Si$_2$I$_6$(s), 4 formula units per primitive unit cell of the Pnma molecular crystal by r2SCAN-D4//rev-vdW-DF2 (remark: the same calculation in rev-vdW-DF2 missed its lab check on differences between like compounds; melting and decomposition are ignored) -> log10 of the vapor pressure in Pa (25 °C) 0.0, log10 of the vapor pressure in Pa (150 °C) 4.4, log10 of the vapor pressure in Pa (200 °C) 5.5, log10 of the vapor pressure in Pa (250 °C) 6.4, sublimation temperature at a vapor pressure of 1 Torr 347 K
solid Rh(C8H12)(C9H7) (C8H12 has SMILES CC1=C(C)C(C)=C1C, C9H7 has SMILES c1cc[c-]2cccc2c1), molecular crystal, space group P21, 2 formula units per primitive cell, hypothetical packing copied from the Co analogue by r2SCAN-D4//rev-vdW-DF2 (remark: the same calculation in rev-vdW-DF2 missed its lab check on differences between like compounds; melting and decomposition are ignored; this method overstates metal-organics' vapor pressures, on average over tenfold) -> log10 of the vapor pressure in Pa (25 °C) 0.8, log10 of the vapor pressure in Pa (75 °C) 3.0, log10 of the vapor pressure in Pa (125 °C) 4.7, sublimation temperature at a vapor pressure of 1 Torr 326 K
solid Co(iPr-amd)2, molecular solid, space group C2/c, 2 f.u. per primitive cell, ordered approximation to the disordered crystal by r2SCAN-D4//rev-vdW-DF2 (remark: the same calculation in rev-vdW-DF2 missed its lab check on differences between like compounds; melting and decomposition are ignored; this method overstates metal-organics' vapor pressures, on average over tenfold) -> log10 of the vapor pressure in Pa (25 °C) 1.4, log10 of the vapor pressure in Pa (75 °C) 4.0, log10 of the vapor pressure in Pa (125 °C) 6.0, sublimation temperature at a vapor pressure of 1 Torr 311 K
solid Sb2Cl10 (SMILES [Cl][Sb-]1([Cl])([Cl])([Cl])[Cl+][Sb-]([Cl])([Cl])([Cl])([Cl])[Cl+]1), molecular crystal, space group P21/c, Z = 4 in the primitive cell by r2SCAN-D4//rev-vdW-DF2 (remark: the same calculation in rev-vdW-DF2 missed its lab check on differences between like compounds; melting and decomposition are ignored) -> log10 of the vapor pressure in Pa (-25 °C) 1.6, log10 of the vapor pressure in Pa (25 °C) 3.8, log10 of the vapor pressure in Pa (75 °C) 5.4, sublimation temperature at a vapor pressure of 1 Torr 259 K
solid Ga(C4H10NO)(Me)2 (C4H10NO has SMILES CNCCC[O-]), molecules packed in space group P21, Z(primitive) = 2 by r2SCAN+rVV10//rev-vdW-DF2 (remark: the same calculation in rev-vdW-DF2 missed its lab check on differences between like compounds; melting and decomposition are ignored) -> log10 of the vapor pressure in Pa (25 °C) -4.1, log10 of the vapor pressure in Pa (100 °C) 0.0, log10 of the vapor pressure in Pa (150 °C) 1.9, log10 of the vapor pressure in Pa (200 °C) 3.4, sublimation temperature at a vapor pressure of 1 Torr 430 K
solid C4H16B2N2 (SMILES C[N+]1(C)[BH2-][N+](C)(C)[BH2-]1), molecular crystal, space group P-1, Z = 1 in the primitive cell by r2SCAN+rVV10//rev-vdW-DF2 (remark: the same calculation in rev-vdW-DF2 missed its lab check on differences between like compounds; melting and decomposition are ignored) -> log10 of the vapor pressure in Pa (-25 °C) -0.1, log10 of the vapor pressure in Pa (25 °C) 2.4, log10 of the vapor pressure in Pa (75 °C) 4.1, sublimation temperature at a vapor pressure of 1 Torr 292 K
solid Ga(C7H9N)Cl3 (C7H9N has SMILES Cc1cncc(C)c1), molecular crystal, space group P-1, Z = 2 in the primitive cell by r2SCAN-D4//rev-vdW-DF2 (remark: the same calculation in rev-vdW-DF2 missed its lab check on differences between like compounds; melting and decomposition are ignored; this method overstates metal-organics' vapor pressures, on average over tenfold; a very soft mode may overstate the entropy and pressure) -> log10 of the vapor pressure in Pa (25 °C) -2.7, log10 of the vapor pressure in Pa (100 °C) 1.2, log10 of the vapor pressure in Pa (150 °C) 3.0, log10 of the vapor pressure in Pa (200 °C) 4.4, sublimation temperature at a vapor pressure of 1 Torr 398 K
solid Zr(C6H10NO2)2(OtBu)2 (C6H10NO2 has SMILES CC([O-])=CC(=O)N(C)C), molecular crystal, space group C2/c, 2 formula units per primitive cell, hypothetical packing copied from the Ti analogue by rev-vdW-DF2 (remark: this method missed its lab check on differences between like compounds; melting and decomposition are ignored; this method overstates metal-organics' vapor pressures, on average over tenfold; this functional's sublimation energies depend on the pseudopotentials) -> log10 of the vapor pressure in Pa (25 °C) -4.6, log10 of the vapor pressure in Pa (75 °C) -0.8, log10 of the vapor pressure in Pa (125 °C) 2.0, log10 of the vapor pressure in Pa (175 °C) 4.2, sublimation temperature at a vapor pressure of 1 Torr 401 K
solid Cu2(C14H25N2O)2 (C14H25N2O has SMILES COC(=NC1CCCCC1)[N-]C1CCCCC1), molecular crystal, space group P21/c, Z = 2 in the primitive cell by rev-vdW-DF2 (remark: this method missed its lab check on differences between like compounds; melting and decomposition are ignored; this method overstates metal-organics' vapor pressures, on average over tenfold; a very soft mode may overstate the entropy and pressure; this functional's sublimation energies depend on the pseudopotentials) -> log10 of the vapor pressure in Pa (25 °C) -14.0, log10 of the vapor pressure in Pa (225 °C) 0.6, log10 of the vapor pressure in Pa (275 °C) 2.6, log10 of the vapor pressure in Pa (325 °C) 4.2, sublimation temperature at a vapor pressure of 1 Torr 536 K
Ru(CH3COCHCOCH3)3 in solid form, molecular solid, space group P21/c, 4 f.u. per primitive cell, ordered approximation to the disordered crystal by rev-vdW-DF2 (remark: this method missed its lab check on differences between like compounds; melting and decomposition are ignored; this method overstates metal-organics' vapor pressures, on average over tenfold; the crystal's vibrations may need more k-points; this functional's sublimation energies depend on the pseudopotentials) -> log10 of the vapor pressure in Pa (25 °C) -5.5, log10 of the vapor pressure in Pa (100 °C) -0.6, log10 of the vapor pressure in Pa (150 °C) 1.7, log10 of the vapor pressure in Pa (200 °C) 3.5, sublimation temperature at a vapor pressure of 1 Torr 434 K
solid RhF6, molecular crystal, space group Pnma, 4 formula units per primitive cell, hypothetical packing copied from the Ir analogue by r2SCAN-D4//rev-vdW-DF2 (remark: the same calculation in rev-vdW-DF2 missed its lab check on differences between like compounds; melting and decomposition are ignored) -> log10 of the vapor pressure in Pa (-150 °C) -5.1, log10 of the vapor pressure in Pa (-100 °C) 0.2, log10 of the vapor pressure in Pa (-50 °C) 3.1, log10 of the vapor pressure in Pa (25 °C) 5.5, sublimation temperature at a vapor pressure of 1 Torr 203 K
Al(CH3COCHCOCH3)3 in solid form, molecular crystal, space group P21/c, Z = 4 in the primitive cell by rev-vdW-DF2 (remark: this method missed its lab check on differences between like compounds; melting and decomposition are ignored; this method overstates metal-organics' vapor pressures, on average over tenfold; a very soft mode may overstate the entropy and pressure; this functional's sublimation energies depend on the pseudopotentials) -> log10 of the vapor pressure in Pa (25 °C) -3.4, log10 of the vapor pressure in Pa (75 °C) 0.0, log10 of the vapor pressure in Pa (125 °C) 2.5, log10 of the vapor pressure in Pa (175 °C) 4.5, sublimation temperature at a vapor pressure of 1 Torr 390 K
solid Zn2(S2CNEt2)4, molecular crystal, space group P21/c, 2 formula units per primitive cell by rev-vdW-DF2 (remark: this method missed its lab check on differences between like compounds; melting and decomposition are ignored; this method overstates metal-organics' vapor pressures, on average over tenfold; this functional's sublimation energies depend on the pseudopotentials) -> log10 of the vapor pressure in Pa (25 °C) -8.8, log10 of the vapor pressure in Pa (175 °C) 0.2, log10 of the vapor pressure in Pa (225 °C) 2.0, log10 of the vapor pressure in Pa (275 °C) 3.5, sublimation temperature at a vapor pressure of 1 Torr 501 K
Ti(C$_5$H$_5$)$_2$Cl$_2$(s), hypothetical molecular crystal, P-1, primitive cell containing 4 f.u., structure prototype: the Zr analog by rev-vdW-DF2 (remark: this method missed its lab check on differences between like compounds; melting and decomposition are ignored; this method overstates metal-organics' vapor pressures, on average over tenfold; this functional's sublimation energies depend on the pseudopotentials) -> log10 of the vapor pressure in Pa (25 °C) -4.3, log10 of the vapor pressure in Pa (125 °C) 0.6, log10 of the vapor pressure in Pa (175 °C) 2.3, log10 of the vapor pressure in Pa (225 °C) 3.6, sublimation temperature at a vapor pressure of 1 Torr 443 K
solid Ta(C2H6Te)Cl5 (C2H6Te has SMILES C[Te]C), molecular crystal, space group Cmc21, 2 formula units per primitive cell by r2SCAN+rVV10//rev-vdW-DF2 (remark: the same calculation in rev-vdW-DF2 missed its lab check on differences between like compounds; melting and decomposition are ignored) -> log10 of the vapor pressure in Pa (25 °C) -2.2, log10 of the vapor pressure in Pa (75 °C) 0.3, log10 of the vapor pressure in Pa (125 °C) 2.2, log10 of the vapor pressure in Pa (175 °C) 3.7, sublimation temperature at a vapor pressure of 1 Torr 395 K
BiI$_3$(s), 2-formula-unit primitive cell of the layered R-3 crystal by rev-vdW-DF2 (remark: this method missed its lab check on differences between like compounds; melting and decomposition are ignored; this functional's sublimation energies depend on the pseudopotentials) -> log10 of the vapor pressure in Pa (25 °C) -11.5, log10 of the vapor pressure in Pa (300 °C) 1.0, log10 of the vapor pressure in Pa (350 °C) 2.1, log10 of the vapor pressure in Pa (400 °C) 3.0, sublimation temperature at a vapor pressure of 1 Torr 624 K
solid Sn(C6H11S)4 (C6H11S has SMILES [S-]C1CCCCC1), molecular crystal, space group P42/n, 2 formula units per primitive cell by rev-vdW-DF2 (remark: this method missed its lab check on differences between like compounds; melting and decomposition are ignored; this method overstates metal-organics' vapor pressures, on average over tenfold; a very soft mode may overstate the entropy and pressure; this functional's sublimation energies depend on the pseudopotentials) -> log10 of the vapor pressure in Pa (25 °C) -10.3, log10 of the vapor pressure in Pa (175 °C) 0.4, log10 of the vapor pressure in Pa (225 °C) 2.5, log10 of the vapor pressure in Pa (275 °C) 4.2, sublimation temperature at a vapor pressure of 1 Torr 489 K
solid HfBr4, molecular crystal, space group Pa-3, 8 formula units per primitive cell, hypothetical packing copied from the Ti analogue by rev-vdW-DF2 (remark: this method missed its lab check on differences between like compounds; melting and decomposition are ignored; the real compound may be bridged, and far less volatile; this functional's sublimation energies depend on the pseudopotentials) -> log10 of the vapor pressure in Pa (-50 °C) -0.2, log10 of the vapor pressure in Pa (0 °C) 2.3, log10 of the vapor pressure in Pa (25 °C) 3.3, log10 of the vapor pressure in Pa (50 °C) 4.0, sublimation temperature at a vapor pressure of 1 Torr 268 K
solid Zn2(C8H18NO)2(Et)2 (C8H18NO has SMILES CC(CN(C)C)C(C)(C)[O-]), molecular crystal, space group P21/c, 2 formula units per primitive cell by r2SCAN-D4//rev-vdW-DF2 (remark: the same calculation in rev-vdW-DF2 missed its lab check on differences between like compounds; melting and decomposition are ignored; this method overstates metal-organics' vapor pressures, on average over tenfold) -> log10 of the vapor pressure in Pa (25 °C) -2.6, log10 of the vapor pressure in Pa (125 °C) 2.6, log10 of the vapor pressure in Pa (175 °C) 4.3, log10 of the vapor pressure in Pa (225 °C) 5.6, sublimation temperature at a vapor pressure of 1 Torr 387 K
solid Sc(iPr-guan)3, molecular crystal, space group P-1, 2 formula units per primitive cell by PBE0-D4//rev-vdW-DF2 (remark: the same calculation in rev-vdW-DF2 missed its lab check on differences between like compounds; melting and decomposition are ignored; this method overstates metal-organics' vapor pressures, on average over tenfold) -> log10 of the vapor pressure in Pa (25 °C) -2.8, log10 of the vapor pressure in Pa (175 °C) 4.1, log10 of the vapor pressure in Pa (225 °C) 5.4, log10 of the vapor pressure in Pa (275 °C) 6.5, sublimation temperature at a vapor pressure of 1 Torr 392 K
HfI$_4$(s), crystallizing as chains in C2/c, with Z = 4 for the primitive cell by PBE0-D4//rev-vdW-DF2 (remark: the same calculation in rev-vdW-DF2 missed its lab check on differences between like compounds; melting and decomposition are ignored; the crystal's vibrations may need more k-points) -> log10 of the vapor pressure in Pa (25 °C) -6.6, log10 of the vapor pressure in Pa (150 °C) -0.3, log10 of the vapor pressure in Pa (200 °C) 1.3, log10 of the vapor pressure in Pa (250 °C) 2.6, sublimation temperature at a vapor pressure of 1 Torr 505 K
solid Zr(C7H7)2Cl2 (C7H7 has SMILES C=Cc1cc[cH-]c1), molecular crystal, space group C2/c, 2 formula units per primitive cell by r2SCAN+rVV10//rev-vdW-DF2 (remark: the same calculation in rev-vdW-DF2 missed its lab check on differences between like compounds; melting and decomposition are ignored) -> log10 of the vapor pressure in Pa (25 °C) -6.2, log10 of the vapor pressure in Pa (125 °C) -0.4, log10 of the vapor pressure in Pa (175 °C) 1.5, log10 of the vapor pressure in Pa (225 °C) 3.0, sublimation temperature at a vapor pressure of 1 Torr 467 K
solid In(Me)3, molecular crystal, space group R3 by PBE0-D4//rev-vdW-DF2 (remark: the same calculation in rev-vdW-DF2 missed its lab check on differences between like compounds; melting and decomposition are ignored; this method overstates metal-organics' vapor pressures, on average over tenfold; a very soft mode may overstate the entropy and pressure) -> log10 of the vapor pressure in Pa (-75 °C) -1.7, log10 of the vapor pressure in Pa (-25 °C) 1.6, log10 of the vapor pressure in Pa (25 °C) 3.8, sublimation temperature at a vapor pressure of 1 Torr 258 K
solid Ti(C8H11)Br3 (C8H11 has SMILES Cc1cc[c-](C)c1C), molecular crystal, space group P-1, 2 formula units per primitive cell by r2SCAN-D4//rev-vdW-DF2 (remark: the same calculation in rev-vdW-DF2 missed its lab check on differences between like compounds; melting and decomposition are ignored; this method overstates metal-organics' vapor pressures, on average over tenfold) -> log10 of the vapor pressure in Pa (25 °C) 0.4, log10 of the vapor pressure in Pa (75 °C) 2.6, log10 of the vapor pressure in Pa (125 °C) 4.2, log10 of the vapor pressure in Pa (175 °C) 5.5, sublimation temperature at a vapor pressure of 1 Torr 336 K